Calculated properties

Cd$_5$ZnO$_6$ (C2/m) was studied in derived from HSE06, and from the study of doping limits (r2SCAN, against HSE06's band edges), where its span between the two doping limits equals 2.13 eV. Within derived from HSE06, and from the study of doping limits (r2SCAN+rVV10, against HSE06's band edges), Cu2CdSnTe2Se2 (Fmm2) is found to have a span between the two doping limits of 0.46 eV. Within derived from HSE06, and from the study of doping limits (r2SCAN, against HSE06's band edges), Ba$_2$ZnMoO$_6$ (Fm$\bar{3}$m) is found to have a span between the two doping limits of 2.17 eV. Ag$_2$CdSiTeSe$_3$ (Cm) was studied in derived from HSE06, and from the study of doping limits (r2SCAN+rVV10, against HSE06's band edges), where its span between the two doping limits equals 0.58 eV. Within derived from HSE06, and from the study of doping limits (r2SCAN, against HSE06's band edges), BaCdAsF (P4/nmm) is found to have a span between the two doping limits of 1.81 eV. Within derived from HSE06, and from the study of doping limits (r2SCAN+rVV10, against HSE06's band edges), CsNdTe$_2$ (R$\bar{3}$m) is found to have a span between the two doping limits of 3.24 eV. Zn$_2$TaN$_3$ (Cmc2$_1$) was studied in derived from HSE06+D3, and from the study of doping limits (r2SCAN, against HSE06's band edges), where its span between the two doping limits equals 2.02 eV. Within derived from HSE06, and from the study of doping limits (r2SCAN, against HSE06's band edges), Ag2MgSiTe4 (#121) is found to have a span between the two doping limits of 0.46 eV. orthorhombic BaZn$_2$As$_2$ was studied in derived from HSE06, and from the study of doping limits (r2SCAN, against HSE06's band edges), where its span between the two doping limits equals 1.67 eV. Within derived from HSE06, and from the study of doping limits (r2SCAN, against HSE06's band edges), tetragonal SrTiO3 (I4/mcm) is found to have a span between the two doping limits of 3.52 eV. ordered AlAs$_{0.25}$P$_{0.75}$ (Amm2) was studied in derived from HSE06, and from the study of doping limits (r2SCAN+rVV10, against HSE06's band edges), where its span between the two doping limits equals 3.16 eV. Within derived from HSE06, and from the study of doping limits (r2SCAN, against HSE06's band edges), CdIn$_4$P$_4$S (R3m) is found to have a span between the two doping limits of 1.07 eV. Within derived from HSE06, and from the study of doping limits (r2SCAN+rVV10, against HSE06's band edges), In$_3$AsP$_2$ (Cc) is found to have a span between the two doping limits of 2.55 eV. Within derived from HSE06+D3, and from the study of doping limits (r2SCAN+rVV10, against HSE06's band edges), MgAl$_2$Se$_2$S$_2$ (R$\bar{3}$m) is found to have a span between the two doping limits of 1.56 eV. Within derived from HSE06, and from the study of doping limits (r2SCAN+rVV10, against HSE06's band edges), CaAl2Si2-type BaMg$_2$As$_2$ is found to have a span between the two doping limits of 2.43 eV. rhombohedral BaTiO$_3$ was studied in derived from HSE06, and from the study of doping limits (r2SCAN, against HSE06's band edges), where its span between the two doping limits equals 3.51 eV. Within derived from HSE06, and from the study of doping limits (r2SCAN+rVV10, against HSE06's band edges), K$_2$ZnSiTe$_4$ (I$\bar{4}$2m) is found to have a span between the two doping limits of 1.16 eV. Cu3TaTe4 (P-43m) was studied in derived from HSE06, and from the study of doping limits (r2SCAN+rVV10, against HSE06's band edges), where its span between the two doping limits equals 1.77 eV. ordered Cd$_{0.875}$Zn$_{0.125}$Te (F$\bar{4}$3m) was studied in derived from HSE06, and from the study of doping limits (r2SCAN+rVV10, against HSE06's band edges), where its span between the two doping limits equals 2.02 eV. CdZn$_2$O$_3$ (Cc) was studied in derived from HSE06, and from the study of doping limits (r2SCAN, against HSE06's band edges), where its span between the two doping limits equals 3.50 eV. Cd2ZnO3 (Cmc21) was studied in derived from HSE06, and from the study of doping limits (r2SCAN, against HSE06's band edges), where its span between the two doping limits equals 3.28 eV. Within derived from HSE06, and from the study of doping limits (r2SCAN+rVV10, against HSE06's band edges), LiSrP (P63/mmc) is found to have a span between the two doping limits of 2.51 eV. wurtzite CdTe (P63mc) was studied in derived from HSE06, and from the study of doping limits (r2SCAN, against HSE06's band edges), where its span between the two doping limits equals 2.32 eV. MgCd$_2$Te$_3$ (Cc) was studied in derived from HSE06, and from the study of doping limits (r2SCAN+rVV10, against HSE06's band edges), where its span between the two doping limits equals 2.09 eV. Within derived from HSE06, and from the study of doping limits (r2SCAN, against HSE06's band edges), CdAlSbTe (R3m) is found to have a span between the two doping limits of 1.17 eV. Within derived from HSE06, and from the study of doping limits (r2SCAN, against HSE06's band edges), AgZnInTe3 (I-42d) is found to have a span between the two doping limits of 0.74 eV. HgGa$_4$As$_4$S (Cm) was studied in derived from HSE06, and from the study of doping limits (r2SCAN, against HSE06's band edges), where its span between the two doping limits equals 0.71 eV.